r²SCAN+rVV10 run on vacancy-compensated Fe-doped ZrO2 in the antipolar Pbca structure, 12.5% Fe on cation sites, 3.12% V_O on O sites, unstressed, disorder represented by a single Zr28Fe4O62 quasirandom cell finished: mean net Bader charge of Fe = 1.88 e, mean net Bader charge of Zr = 2.68 e, mean net Bader charge of O = -1.33 e